According to r²SCAN+rVV10, S-covered Si(100) at 10.2 S atoms/nm², starting from the clean p(2×2) buckled-dimer surface (1.18 nm² cell) (remark: a rebuilt layer, which a real surface needn't reach) has a mean Bader charge (added S bonded to 2 Si) of -1.32 e and a mean S-Si bond length (added S bonded to 2 Si) of 2.152 Å.
According to r²SCAN+rVV10, 4H-SiC(000-1) terminated by one H per top-layer C atom, after adsorption of 2.0 HF nm⁻² (0.98 nm² cell) (remark: a rebuilt layer, which a real surface needn't reach; on the hexagonally stacked one of this polytype's two terraces) has a mean Bader charge (added F bonded to 1 Si) of -0.89 e and a mean F-Si bond length (added F bonded to 1 Si) of 1.623 Å.